First-principles data

Ge2Mg3Sr in No. 12 was studied in DFT-r2SCAN, where its nearest neighbours (Mg–Ge) equals 2.65 Å and its nearest neighbours (Sr–Ge) equals 3.34 Å.
AcBiHLi in No. 156 was studied in DFT-r2SCAN, where its mean Bader basin volume (Li) equals 3.5 Å³, its mean Bader basin volume (Ac) equals 27.1 Å³, its mean Bader basin volume (Bi) equals 46.4 Å³ and its mean Bader basin volume (H) equals 11.4 Å³.
Within DFT-r2SCAN, Cu5Nd5O13 in No. 10 is found to have a hydrostatic bulk modulus of 161 GPa.
CaAtF in P4/nmm was studied in r²SCAN+rVV10, where its formation energy equals -2.94 eV/atom.
Within r²SCAN+U, AgZnCo2F8 in Cmmm is found to have a Curie Weiss temperature of -45 K.
Within r²SCAN+U+rVV10, Br6NiSr2 in No. 14 is found to have a field gradient Vzz (Sr) of -2.63 ×10²¹ V/m², a field gradient's asymmetry (Sr) of 0.32, a quadrupole coupling size (Sr) of 19.4 MHz, a highest NQR line (Sr) of 3.21 MHz, a field gradient Vzz (Ni) of 2.84 ×10²¹ V/m² and a field gradient's asymmetry (Ni) of 0.96.
Within DFT-r2SCAN, Y6Pd5Au in Immm is found to have an interband ε2 (3 eV) of 5.2 and an interband ε2 (5 eV) of 12.
AgBaCe2S5 in No. 140 was studied in DFT-r2SCAN, where its magnetic moment equals 0.11 μB/atom.
Within DFT-r2SCAN, Mo3W4 in No. 12 is found to have a reflectance (450 nm) of 55 %, a reflectance (550 nm) of 57 %, a reflectance (633 nm) of 57 % and a reflectance (650 nm) of 57 %.
Within DFT-r2SCAN, Mg5AgIn2 in Imm2 is found to have a permittivity at 633 nm (ε1) of -32 and a permittivity at 633 nm (ε2) of 19.
Within DFT-r2SCAN, CuEr3S7Si in No. 173 is found to have a field gradient Vzz (Cu) of 9.48 ×10²¹ V/m², a field gradient's asymmetry (Cu) of 0.00, a quadrupole coupling size (Cu) of 50.5 MHz, a highest NQR line (Cu) of 25.2 MHz, a field gradient Vzz (Si) of -0.85 ×10²¹ V/m² and a field gradient's asymmetry (Si) of 0.00.
Within DFT-r2SCAN, GePtSi in No. 14 is found to have a states at the Fermi level of 0.38 per eV per atom.
Within DFT-r2SCAN, Ag3Au2Ca3 in No. 189 is found to have a permittivity at 633 nm (ε1) of -11 and a permittivity at 633 nm (ε2) of 9.4.
TeZr in No. 129 was studied in DFT-HSE06, where its theoretical band gap with spin-orbit coupling equals 0.00 eV.
monoclinic Ag2CO3 was studied in DFT-r2SCAN, where its field gradient Vzz (Ag) equals -10.4 ×10²¹ V/m², its field gradient's asymmetry (Ag) equals 0.79, its field gradient Vzz (C) equals 2.63 ×10²¹ V/m² and its field gradient's asymmetry (C) equals 0.15.
Within DFT-r2SCAN, Ag2Al4Mg3 in No. 12 is found to have a reflectance (450 nm) of 76 %, a reflectance (550 nm) of 72 %, a reflectance (633 nm) of 74 % and a reflectance (650 nm) of 75 %.